Computed values

H/Ru(0001) (1 ML, fcc hollow), Si atom (in C7H20NSi, which has no bond to the surface; bonded to 3 C and N) of reacted SiMe3(NEt2) (turned into C7H20NSi (with H from the slab, with no bond to the surface)), 0.99 nm⁻² coverage | r2SCAN+rVV10 (remark: other products may be lower) | distance from Si to its nearest bonded C neighbour: 1.85 Å | length of the longest silicon–carbon bond: 1.87 Å | Si–N bond length: 1.88 Å | perpendicular height above the outermost heavy atom of the adsorbate-free substrate: 4.5 Å
vacancy-compensated 12.5 cation% Y-doped ZrO2 in the polar Pca21 structure (3.12% of O sites vacant, layer-by-layer dopant filling of adjoining cation planes stacked along a), Zr28Y4O62 cell at zero stress, coherent polarization reversal in which polar layers become spacers and vice versa | r2SCAN+rVV10 (remark: this method missed its lab check; the polar phase is strongly distorted; real films switch at far lower fields) | intrinsic coercive field for forward switching, from the steepest slope of the energy path: 7.1 MV/cm | intrinsic Ec from the steepest slope of the path (backward): 4.8 MV/cm
O vacancy in the vicinity of the a-InGaZn4O7/a-Al2O3 interface, 0.2 Å into the amorphous Al2O3 from interface 1, total charge +2, reaction: H in the O vacancy + H on a nearby anion → the vacancy + H2 | HISS (remark: one path at one site in one model; not checked against measurements) | forward reaction barrier: 1.83 eV | reverse energy barrier: 0.32 eV | energy difference between final and initial states, E_f − Ei: 1.51 eV
(101) surface of α-cristobalite SiO2 with 4.9 Q³ silanols/nm², band of the symmetric N-H stretch of NH2 bonded to Mo (one mode per cell) at the reacting site after the step O-MoCl4* + NH3 → O-MoCl3(NH2)* + HCl (earlier: MoCl5 binds at O-H and loses Cl as HCl), cell area 1.6 nm² | PBEsol (remark: the product may have lower forms) | mean bond length ⟨r⟩ of the stretching bonds: 1.026 Å
diamond cubic silicon, Cu(Si) defect, charge +1, spin 1, about C3v symmetry, nucleus: Si with 3 Si at 2.34 to 2.38 Å and 1 Cu at 2.35 Å, 2.35 Å from the atom with the most spin, mean of 3 alike | HSE06 (remark: the ground state is unsure; the isotropic part lacks core polarization) | ²⁹Si principal hyperfine coupling constant (smallest in magnitude): -34.9 MHz | ²⁹Si hyperfine parameter A2 (principal values ordered by magnitude): -35.7 MHz | largest-magnitude principal value of the ²⁹Si hyperfine tensor: -84.6 MHz
IGZO in P2/m, Sn(In)-Li(Zn) pair, ordered cation sublattice, most stable configuration taken separately for each charge state | r2SCAN (remark: not checked against measurements) | relaxation volume ΔV_rel of the 0 charge state: -4.0 Å³ | formation energy sensitivity to equibiaxial tensile strain in the (001) plane for the defect with charge 0, ∂E_form/∂ε: 53 meV/% | formation energy change per unit tensile strain under [100] uniaxial stress, defect charge 0: 14 meV/%
gas-phase dissociative ionization e⁻ + Rh(EtCp)(CO) → Rh(EtCp) + CO⁺ + 2 e⁻ | r2SCAN-D4//ωB97X-D3(BJ) (remark: not checked against measurements; a ground state's spin is unsure) | thermochemical reaction threshold ΔE(0 K): 16.26 eV
antipolar orthorhombic (Pbca) ZrO2 doped with 6.25 cat.% Ge, 0 GPa, Zr30Ge2O64 quasirandom supercell, single configuration | PBEsol (remark: not checked against measurements) | computed band-gap energy (counting any defect levels): 3.26 eV
amorphous In-Ga-O with In:Ga = 3:1, Ga atom (bonded to 4 O; 3.94 Å from the defect) at an O vacancy holding one H (charge +1; as H on metal; the missing O was bonded to 4 In; nearest metals In at 2.0 Å, In at 2.4 Å, In at 2.5 Å, In at 2.6 Å and In at 3.2 Å) | HSE06 on r2SCAN geometries (remark: such values missed their lab check; a learned potential made the glass) | C_Q(⁷¹Ga): -16.6 MHz
beta-Si3N4 in P63/m, Mg on Si's site next to interstitial H, charge 0, spin 1/2, about Cs symmetry, nucleus: Si with 4 N at 1.71 to 1.73 Å, 1.73 Å from the atom with the most spin | HSE06 (remark: the isotropic part lacks core polarization) | ²⁹Si a_iso: 26.1 MHz | anisotropic HF interaction constant b for ²⁹Si (defined by A∥ = a + 2b): 0.40 MHz
an α-In2Se3-type monolayer of Ga2S3, in a form with sixfold metals and the middle anion centred (AbCaB), on the polar form's lattice | r2SCAN+rVV10 (remark: not checked against measurements) | relative energy with respect to the polar structure: 437.73 meV per 5-atom cell
amorphous In-Ga-Zn-O (In:Ga:Zn = 1:2:1), O atom (bonded to 1 In, 1 Ga and 1 Zn; 3.55 Å from the defect) at an O vacancy holding one H (charge -1; as H on metal; the missing O was bonded to 1 In, 2 Ga and 1 Zn; nearest metals Ga at 1.6 Å, In at 1.8 Å, Ga at 2.1 Å, Zn at 2.6 Å and Zn at 3.6 Å) | r2SCAN (remark: not checked against measurements; a learned potential made the glass; metals trap two of the electrons, and in HSE06 such forms are almost never as stable as charge +1; without the cell's charged background, about 0.2 eV higher per unit of positive charge; with the core hole its sign may differ) | O 1s BE shift (initial state only) vs. mean O BE of the defect-free film: -0.29 eV | ΔEB(O 1s, initial state) with respect to the same site in the defect-free cell: 0.16 eV
bare Mo(110) surface, reaction Ru(tmm)(CO)3 → Ru(tmm)(CO)2* + CO* (Ru(tmm)(CO)3 = tricarbonyl(trimethylenemethane)ruthenium) at a full inhibitor layer of 3-hexyne (bound by hexyne → C6H9* + ½ H2; 3.3 per nm²), 1.54 nm² supercell, gas pressure 10 Pa | transition-state theory on rev-vdW-DF2//r2SCAN+rVV10 (remark: not checked against measurements; from a constrained structure, not a true saddle; with estimated vibrations) | lg(r_net / s⁻¹) per site, competing pathways excluded, T = 150 °C: -20.4 | lg(r_net / s⁻¹) per site, competing pathways excluded, T = 250 °C: -17.1 | lg(r_net / s⁻¹) per site, competing pathways excluded, T = 350 °C: -14.8
β-gallium oxide in C2/m, N(i) defect, charge +2, spin 1/2, about C1 symmetry, nucleus: Ga with 6 O at 1.90 to 2.05 Å, 2.77 Å from the atom with the most spin | PBEsol on HSE06 geometries (remark: the isotropic part lacks core polarization) | gallium-69 contact hyperfine constant: 172 MHz | axial hyperfine coupling constant b of ⁶⁹Ga (with A∥ = a + 2b): 8.38 MHz
gas-phase reaction BHCl2 → BHCl + Cl | ωB97M-V//PBE0-D3(BJ) (remark: not checked against measurements) | enthalpy of bond dissociation at 298 K: 517.1 kJ/mol | Gibbs energy change on reaction at 298 K and 1 bar: 476 kJ/mol | Gibbs energy change on reaction at 500 K and 1 bar: 448 kJ/mol | Gibbs energy change on reaction at 700 K and 1 bar: 420 kJ/mol
the reaction cyclo[CH2CHCHCHCHCH]* → C6H6* + H* on Si-terminated tetragonal WSi2(112) | RPBE//rev-vdW-DF2 (remark: not checked against measurements) | energy of reaction with all species adsorbed separately: -0.29 eV
clean Ge(001)-2×1, reaction Si2H6(g) → Si2H5* + H* (dissociative adsorption; Si2H5 goes to the Ge atom and H to the Si atom) at the two atoms of one dimer (bare Ge and bare Si), 2.56 nm² cell | rev-vdW-DF2//r2SCAN+rVV10 (remark: r2SCAN+rVV10 missed its lab check on barriers) | activation barrier relative to the adsorbed state: 0.40 eV | transition-state energy relative to the separated reactants: -0.10 eV | barrier for the reverse reaction: 1.66 eV | overall reaction barrier, maximum energy rise from any state to a subsequent state: 0.40 eV
4H-SiC in P63mc, Pt on C's site, 4H polytype, quasi-cubic (k) C site, charge +2, no free-carrier scattering, 1e20 defects/cm³ | HSE06 (partly with r2SCAN force constants) + T-matrix and Boltzmann transport (remark: the same calculation in r2SCAN missed its lab check on dopants that give free carriers; from a small supercell, whose images affect the defect strongly) | mode-averaged phonon scattering rate at 2 THz due solely to defect-induced mass disorder: 5.1 ns⁻¹ | mode-averaged phonon scattering rate at 3 THz due solely to defect-induced mass disorder: 68 ns⁻¹ | mode-averaged phonon scattering rate at 4 THz due solely to defect-induced mass disorder: 830 ns⁻¹ | mode-averaged phonon scattering rate at 6 THz due solely to defect-induced mass disorder: 140 ns⁻¹ | mode-averaged phonon scattering rate at 8 THz due solely to defect-induced mass disorder: 63 ns⁻¹ | mode-averaged phonon scattering rate at 12 THz due solely to defect-induced mass disorder: 80 ns⁻¹
hexagonal indium nitride, Hf(In) defect | r2SCAN | Q_Bader(Hf), q = +1: 2.35 e
amorphous In-Ga-Zn oxide (In:Ga:Zn = 4:2:3), Zn atom (with a share of the trapped electrons; neighbours O at 1.94, 2.11 and 2.11 Å; nearest metal Ga at 2.46 Å; 4.82 Å from the defect) at interstitial H (charge -1; as a hydroxyl; nearest metals In at 2.3 Å, In at 2.5 Å, Zn at 2.5 Å, In at 2.6 Å and In at 2.8 Å) | LAK ΔSCF on r2SCAN geometries (remark: not checked against measurements; a learned potential made the glass; metals trap two of the electrons, and in HSE06 such forms are almost never as stable as charge +1; without the cell's charged background, about 0.2 eV higher per unit of positive charge) | ΔBE(Zn 2p) relative to the Zn mean in the defect-free film: 0.32 eV
molybdenum disilicide in I4/mmm, Sb(Mo) defect | r2SCAN | relaxation volume V_rel calculated with a supercell of 225 lattice sites: 14.3 Å³ | distance from the point-defect atom to the closest silicon atom: 2.76 Å | Bader charge of the Sb defect atom: 0.09 e
CCCHCHO adsorbate on Cu(111) | rev-vdW-DF2 | shortest C-Cu distance (adsorbate C, surface Cu): 1.93 Å | shortest O-Cu distance (adsorbate O, surface Cu): 2.07 Å | maximum C-C bond length within the adsorbate: 1.39 Å | maximum C-H bond length within the adsorbate: 1.10 Å | C–O bond length in the adsorbate: 1.31 Å
8 ML MoSe2 in the AbA BcB CaC AbA BcB CaC AbA BcB stacking arrangement, stacking sequence read from the bottom up, capital letters denote anions | rev-vdW-DF2 (remark: not checked against measurements) | Δz between the facing atomic planes of layers 7 and 8 (bottom layer = 1): 3.151 Å
initially adsorbate-free W(110) slab with F added at an areal density of 10.6 nm⁻², recoil ejection of F from the surface, PKA: outermost F with 2 F–W bonds to the surface, direction: outward normal, cell: 0.85 nm², temperature: 0 K | PBEsol on r2SCAN geometries (remark: the same calculation in r2SCAN missed its lab check on differences between elements' cohesive energies) | rigid dissociation energy for loss of neutral F (no atoms relaxed): 5.58 eV